Formula & Symmetry & Method & Result \\
\hline
PtAu₆Zn & I4/mmm, #139 & r²SCAN & mean Bader basin volume (Pt) 18.0 Å³; mean Bader basin volume (Au) 17.6 Å³; mean Bader basin volume (Zn) 10.8 Å³ \\
Ti₅Pd₃ & P4/mmm, #123 & r²SCAN & mean Bader basin volume (Ti) 12.4 Å³; mean Bader basin volume (Pd) 20.8 Å³ \\
Ca₂NiSi & Amm2, #38 & r²SCAN & mean Bader basin volume (Ca) 16.0 Å³; mean Bader basin volume (Ni) 29.0 Å³; mean Bader basin volume (Si) 32.9 Å³ \\
Ag₁₂Ga₆Al & R-3, #148 & r²SCAN & mean Bader basin volume (Ag) 17.8 Å³; mean Bader basin volume (Ga) 15.9 Å³; mean Bader basin volume (Al) 12.1 Å³ \\
BaSr₂Ir & Cmcm, #63 & r²SCAN+rVV10 & mean Bader basin volume (Ba) 39.2 Å³; mean Bader basin volume (Sr) 32.5 Å³; mean Bader basin volume (Ir) 47.1 Å³ \\
Pb(SeH)Br & C2/m, #12 & r²SCAN+rVV10 & mean Bader basin volume (Pb) 26.4 Å³; mean Bader basin volume (H) 6.6 Å³; mean Bader basin volume (Se) 32.6 Å³; mean Bader basin volume (Br) 35.6 Å³ \\
CrPd₃Au₂ & Cmmm, #65 & r²SCAN & mean Bader basin volume (Cr) 10.9 Å³; mean Bader basin volume (Pd) 16.0 Å³; mean Bader basin volume (Au) 17.6 Å³ \\
Ca4Ni3Zn & Pmm2 & r²SCAN & mean Bader basin volume (Ca) 16.1 Å³; mean Bader basin volume (Ni) 29.4 Å³; mean Bader basin volume (Zn) 30.3 Å³ \\